Computed values

We ran r²SCAN on Ti2Mo6Al [C2/m] and found that its DOS(EF) is 0.68 per eV per atom.
When SrGeF6 (strontium hexafluorogermanate) [R-3m] is calculated with HSE, the computed minimum vertical gap between the valence and conduction bands is 8.35 eV and the computed band gap including spin-orbit coupling is 8.36 eV.
We ran r²SCAN on RbLi4Cu3F12 [Im-3] and found that its mean atoms-in-molecules (AIM) charge on Rb is 0.90 e, its mean atoms-in-molecules (AIM) charge on Li is 0.92 e, its mean atoms-in-molecules (AIM) charge on Cu is 1.45 e and its mean atoms-in-molecules (AIM) charge on F is -0.74 e.
When Ca4InMg3 [R-3m] is calculated with r²SCAN, the stiffness matrix element C11 is 61.6 GPa, the stiffness matrix element C12 is 17.9 GPa, the stiffness matrix element C13 is 8.1 GPa, the stiffness matrix element C33 is 71.8 GPa, the stiffness matrix element C44 is 15.6 GPa and the stiffness matrix element C14 is -12.1 GPa.